Simulation summary

When the gas-phase reaction ZnMe(OSiMe3) → ZnMe + OSiMe3 is calculated with a collision-limit estimate on PBE0-D3(BJ) (remark: not checked against measurements), the maximum possible log10 k∞ at 200 °C, k∞ in s⁻¹ is -29.5, the maximum possible log10 k∞ at 300 °C, k∞ in s⁻¹ is -21.3 and the maximum possible log10 k∞ at 400 °C, k∞ in s⁻¹ is -15.5. When the reaction Mo((CH3)3CN)2(N(CH3)2)2* → Mo((CH3)3CN)2(N(CH3)2)* + N(CH3)2* on Mo(110) precovered with 9.1 NH per nm² (1.75 nm² cell) is calculated with harmonic transition-state theory on rev-vdW-DF2 (remark: this method missed its lab check on clean surfaces' barriers; the layer rearranges into a higher form than its reference, and a lower one may exist; may be too fast, as any rise to the separated fragments isn't counted), the log10 of the reactive sticking probability at 300 °C, assuming no blocking by the layer is -11.4. When the gas-phase reaction Mo(NMe2)4 + SiH4 → MoH(NMe2)3 + SiH3(NMe2) is calculated with ωB97M-V//PBE0-D3(BJ) (remark: not checked against measurements; a ground state's spin is unsure), the ΔH(298 K) of reaction is 39.4 kJ/mol, the ΔG_r at 298 K and 1 bar is 16 kJ/mol, the ΔG_r at 500 K and 1 bar is 0.0 kJ/mol and the ΔG_r at 700 K and 1 bar is -16 kJ/mol. When an O atom (bonded to 1 Ga and 3 Zn; 3.34 Å from the defect) at interstitial H (charge -1; as H on metal; nearest metals Zn at 1.7 Å, Zn at 1.9 Å, Ga at 2.4 Å, Ga at 3.2 Å and Zn at 3.3 Å) in amorphous GaZnO_x (Ga/Zn = 1/1) is calculated with HSE06 on r²SCAN geometries (remark: such values missed their lab check; a learned potential made the glass; usually not the lowest form at this charge), the ¹⁷O quadrupolar coupling constant C_Q is 4.14 MHz. When CH3C(CH)CH2* → CH3C(CH)CH* + H* on the Si-terminated (10-11) surface of hexagonal MoSi2 is calculated with harmonic transition-state theory on r²SCAN+rVV10//rev-vdW-DF2 (remark: the same calculation in rev-vdW-DF2 missed its lab check on barriers), the log10(k_f/s⁻¹) at 200 °C is 7.1, the log10(k_f/s⁻¹) at 300 °C is 8.1, the log10(k_f/s⁻¹) at 400 °C is 8.8 and the lg(k_rev/s⁻¹) at 300 °C, site-normalised, unit coverages is 3.1. We ran r²SCAN+rVV10 on the reaction Si-O + HF → Si-F + H-O of one molecule with one Si-O bond in porous organosilicate glass (SiCOH) with two methyl groups to three Si (modelled as Si27C18O45H54) (at one 1.62 Å bond picked for a low transition state, with the attacked Si bonded to 3 O and 1 C, and the leaving O to 2 Si at an angle of 136° to the bond) (remark: this method missed its lab check on reaction energies; the glass is a bond-switching model) and found that its ΔG_r (T = 25 °C, p_i = 1 bar for every gas) is 0.25 eV, its ΔG_r (T = 400 °C, p_i = 1 bar for every gas) is 0.79 eV and its ΔG_r (T = 900 °C, p_i = 1 bar for every gas) is 1.48 eV. We ran rev-vdW-DF2 on solid Ru(acac)3 (molecular crystal, space group P21/c, 4 formula units per primitive cell, an ordered model of a disordered crystal) and found that its crystal density is 1.647 g cm⁻³ and its lattice repeat distance along the unique axis is 7.417 Å. When the 36 Zn atoms in amorphous InZnO_x (In/Zn = 1/1) (pristine, quenched model 3) is calculated with HSE06 on r²SCAN geometries (remark: such values missed their lab check; a learned potential made the glass), the mean absolute ⁶⁷Zn NQCC (C_Q) over all Zn nuclei is 19.4 MHz, the ⁶⁷Zn QCC C_Q (mean magnitude over the 26 atoms with oxygen coordination number 4) is 20.8 MHz and the ⁶⁷Zn QCC C_Q (mean magnitude over the 10 atoms with oxygen coordination number 5) is 16.0 MHz. We ran LAK on r²SCAN geometries on an H atom (neighbours Ga at 1.60 Å (which has 3 O); nearest O at 2.80 and 2.90 Å) at an O vacancy holding one H (charge +1; as H on metal; the missing O was bonded to 2 In and 1 Ga; nearest metals Ga at 1.8 Å, In at 2.3 Å, In at 2.4 Å, Ga at 3.3 Å and In at 3.4 Å) in low-density amorphous InGaZnO4 (5.24 g/cm³) (remark: such values missed their lab check, which had only other elements; a learned potential made the glass) and found that its C_Q (e²qQ/h) of ²H is 0.072 MHz and its quadrupolar asymmetry parameter η_Q is 0.03. We ran r²SCAN ΔSCF on r²SCAN+rVV10 geometries on a C atom (in C3H9Si; bonded to 3 H and Si, and to Ti of the surface) of reacted SiMe3Cl (split into C3H9Si (on N and Ti) and Cl (on Ti)) on bare, unpassivated (100) TiN (at a coverage of 0.86/nm²) (remark: not checked against measurements; other products may be lower) and found that its C 1s CLS (reference: C bonded to 3 H and Si in gaseous SiMe3Cl, adsorbate-free surface WF added) is -2.31 eV, its initial-state part of the C 1s shift (relative to C bonded to 3 H and Si in gaseous SiMe3Cl, after adding the adsorbate-free surface's work function) is -0.20 eV and its final-state (screening) part of the C 1s shift (relative to C bonded to 3 H and Si in gaseous SiMe3Cl, after adding the adsorbate-free surface's work function) is -2.11 eV. When the reaction Hf(NH2)* → Hf(NH)* + H* on Hf/N-terminated HfN(100) is calculated with optB88-vdW//rev-vdW-DF2 (remark: the same calculation in rev-vdW-DF2 missed its lab check; the program warned about an electronic state; the barrier may be too low, as DFT didn't follow the whole path), the E_TS − E_IS, with the adsorbed reactant as initial state is 0.82 eV. We ran PBEsol ΔSCF on r²SCAN+rVV10 geometries on a surface Ru atom (bonded to 6 Al and 4 Ru, and to Si of the adsorbate; 0.1 Å above the adsorbate-free surface's top heavy atom; one of 2 alike) beside intact adsorbed SiH2 on bare, unpassivated (110) RuAl (at a coverage of 1.00/nm²) (remark: its lab check passed, but had no case like this; at best metastable, as a reacted form is lower) and found that its Ru 3d5/2 core-level shift with respect to the substrate line is 0.11 eV.